{"compound": "cubic Sc2O3", "system": "O vacancy paired with a F substitutional on O, net charge -1 e", "method": "r2SCAN", "remark": "leaves out electrons in basins with no nucleus", "net atomic charge from Bader analysis for one Sc atom 1.4 Å from the center of the defect [e]": 1.37, "net atomic charge from Bader analysis for one O atom 2.0 Å from the center of the defect [e]": -1.42, "net atomic charge from Bader analysis for one Sc atom 2.8 Å from the center of the defect [e]": 2.06, "net Bader charge on a single Sc atom 2.9 Å from the defect centre, 3rd highest in value among 3 inequivalent sites there [e]": 1.74, "Bader atomic charge of a single scandium atom located 2.9 Å from the centre of the defect, ranked 2nd highest by value of 3 types at that distance [e]": 1.86, "net Bader charge on a single Sc atom 2.9 Å from the defect centre, highest in value among 3 inequivalent sites there [e]": 2.07}
{"compound": "AlIr", "space_group": "Pm-3m, no. 221", "system": "vacancy-mediated Sc diffusion, substitutional on the Ir site, paired with V_Ir", "method": "r2SCAN", "Bader atomic charge of scandium in the transition-state configuration [e]": 1.56, "m_Sc at the TS [Bohr magnetons]": 0, "defect relaxation volume in the saddle-point configuration [Å^3]": 10.3, "minimum Sc-Ir distance at the transition state [Å]": 2.40, "minimum Sc-Al distance at the transition state [Å]": 2.78}